Calculated properties

Task: estimate the r²SCAN result for hexagonal Sm<sub>2</sub>Mn<sub>3</sub>Cu<sub>9</sub>P<sub>7</sub> (No. 174).
Answer: B<sub>0</sub> 118 GPa

Task: estimate the r²SCAN result for PbCdF6 (R-3).
Answer: B<sub>0</sub> 18 GPa

Task: estimate the r²SCAN result for orthorhombic NbNiPd (No. 63).
Answer: B<sub>0</sub> 213 GPa

Task: estimate the r²SCAN result for orthorhombic LiSb<sub>3</sub>O<sub>4</sub>Br<sub>2</sub> (No. 38).
Answer: B<sub>0</sub> 53 GPa